{"formula": "PtSi (101) on top of HfIr3 (110)", "xc": "r2SCAN+rVV10", "work of separation per unit area [J/m²]": 4.54, "minimum distance across the interface d_min [Å]": 2.28, "contact potential difference Φ(PtSi) − Φ(HfIr3) [eV]": 0.343}